Simulation summary

With r2SCAN+rVV10, we obtain for triclinic C$_{18}$H$_{30}$N$_4$O$_8$S$_2$ (space group P$\bar{1}$) an energy above the convex hull of 170 meV/atom, a cohesive energy E$_c$ of 4.51 eV per atom and a crystallographic density D$_x$ of 1.49 g/cm³.
Calculations on trigonal Co$_3$B$_7$O$_{13}$Cl boracite with HSE06 yield a calculated bandgap energy of 4.9 eV.
Calculations on tetragonal Sc$_3$Co$_5$B$_2$ (space group P4/mbm) with r2SCAN yield a DOS at the Fermi level of 0.32 per eV per atom.
With r2SCAN, we obtain for SrMg2Pd (space group Cmcm) a position of the reflectivity dip of 440 nm and a minimum reflectance of the dip of 48 %.